DFT results

With hybrid DFT (HSE06), we obtain for Pt<sub>Sn</sub> in rutile SnO<sub>2</sub> (P4<sub>2</sub>/mnm, no. 136) (charge +1, spin 1/2, about D2h symmetry, nucleus: Pt with 6 O at 1.94 to 2.00 Å, part of the defect and with the most spin) (remark: transition-metal guests' couplings missed their lab check; much of the isotropic part may be the PAW potential's error; the orbital term is left out, and may be large) a ¹⁹⁵Pt principal hyperfine coupling constant (smallest in magnitude) of -359 MHz, a ¹⁹⁵Pt hyperfine A-tensor eigenvalue of intermediate magnitude of -361 MHz, a largest-magnitude principal ¹⁹⁵Pt HFCC of -967 MHz and a core-polarization contribution to the isotropic ¹⁹⁵Pt hyperfine coupling of -955 MHz.

With hybrid DFT (HSE06), we obtain for In<sub>Si</sub>–Pt<sub>Si</sub> in Si (charge 0, spin 1/2, about Cs symmetry, nucleus: Pt with 3 Si at 2.32 to 2.34 Å and 1 In at 2.63 Å, part of the defect, 2.34 Å from the atom with the most spin) (remark: transition-metal guests' couplings missed their lab check; much of the isotropic part may be the PAW potential's error; the orbital term is left out, and may be large) a ¹⁹⁵Pt principal hyperfine coupling constant (smallest in magnitude) of 233 MHz, a ¹⁹⁵Pt hyperfine A-tensor eigenvalue of intermediate magnitude of -539 MHz, a largest-magnitude principal ¹⁹⁵Pt HFCC of -602 MHz and a core-polarization contribution to the isotropic ¹⁹⁵Pt hyperfine coupling of -73.2 MHz.